## Mg2BeHgZn2Te3S3 (P1)
r²SCAN+D4 results
CBM effective mass: 0.20 mₑ

## YAgOSe (P4/nmm)
PBEsol results
CBM effective mass: 0.20 mₑ

## LiAg3HfSe4 (P-43m)
r²SCAN+SOC results
CBM effective mass: 0.28 mₑ

## ordered In0.5Al0.5P0.75Sb0.25 (Cm)
r2SCAN results
CBM effective mass: 0.15 mₑ